Calculated properties

elemental silicon (Si), substitutional gold dopant (Au_Si), charge +1, spin 1, about Cs symmetry, nucleus: Si with 4 Si at 2.34 to 2.37 Å, 3.92 Å from the atom with the most spin by PBEsol on HSE06 geometries (remark: the ground state is unsure; the isotropic part lacks core polarization) => isotropic HFCC of ²⁹Si -5.22 MHz, b(²⁹Si) (A∥ = a + 2b) -1.86 MHz
4H-carborundum (No. 186), carbon divacancy (V_C–V_C), 4H polytype, charge +1, spin 1/2, on the hexagonal site of C and the quasi-cubic site of C, about Cs symmetry, nucleus: Si with 4 C at 1.88 to 1.92 Å, 3.09 Å from the atom with the most spin, mean of 2 alike by r²SCAN on HSE06 geometries (remark: the isotropic part lacks core polarization) => isotropic HFCC of ²⁹Si -8.41 MHz, b(²⁹Si) (A∥ = a + 2b) -0.95 MHz